First-principles data

## Cu3Ag in Cmmm
r2SCAN results
mean interband ε2 from 800 to 2500 nm: 5.5

## orthorhombic La3ScSe6 in Cmc2_1
r2SCAN+rVV10 shifted to the HSE06 gap results
refractive index at 589 nm (along a): 2.76
refractive index at 589 nm (along b): 2.69
refractive index at 589 nm (along c): 2.76

## rhombohedral CeLa3Rb4Se8 in R-3m
r2SCAN+rVV10 shifted to the HSE06 gap results
refractive index at long wavelengths: 2.06
electronic permittivity: 4.24
refractive index at 589 nm: 2.13
birefringence at long wavelengths: 0.093
birefringence at 589 nm: 0.108
Abbe number: 22

## CrW3(PO4)6 in P1
r2SCAN+U results
energy of formation: -2.36 eV/atom

## orthorhombic AsZn in Imm2
r2SCAN results
interband ε2 (0.5 eV): 9.6
interband ε2 (0.75 eV): 10
interband ε2 (1 eV): 6.9
interband ε2 (1.25 eV): 5.0
interband ε2 (1.5 eV): 4.8
interband ε2 (2 eV): 3.9

## tetragonal CuPt4Zn in P4/mmm
r2SCAN results
states at the Fermi level per eV per atom of its element (Pt 5d): 0.68
states at the Fermi level per eV per atom of its element (Cu 3d): 0.42
states at the Fermi level per eV per atom of its element (Zn 3d): 0.013

## rhombohedral Cl6Cs4Tl in R-3
r2SCAN+rVV10 results
energy of formation: -2.00 eV/atom

## tetragonal AlGe3La2Pd4 in P-4m2
r2SCAN results
permittivity at 633 nm (ε1): -2.5
permittivity at 633 nm (ε2): 13

## orthorhombic B3CNb3 in Cmcm
r2SCAN results
shear modulus: 202 GPa
Young's modulus: 491 GPa
Poisson ratio: 0.22
density: 7.32 g/cm³
hydrostatic bulk modulus: 287 GPa
universal anisotropy index: 0.11

## cubic CuNiSnY in F-43m
r2SCAN results
absorption of a small sphere in water (400 to 700 nm): 17 μm²/μm³
absorption of a small sphere in water (700 to 1350 nm): 4.2 μm²/μm³

## rhombohedral SSc2Se in R3m
r2SCAN results
plasma frequency: 1.12 eV
rms Fermi velocity: 2.71 ×10⁵ m/s
resistivity times mean free path: 112 ×10⁻¹⁶ Ω m²
lowest plasma frequency: 0.85 eV
highest plasma frequency: 1.24 eV
resistivity times mean free path along best axis: 93.0 ×10⁻¹⁶ Ω m²

## tetragonal BiMgRu in I4/mmm
r2SCAN results
interband ε2 (3 eV): 12
interband ε2 (5 eV): 12